YZn5 in P6/mmm, No. 191
functional: RPBE
remark: −0.62 eV and −0.37 eV on other faces
Cl adsorption energy minus OH adsorption energy (RPBE): -0.589 eV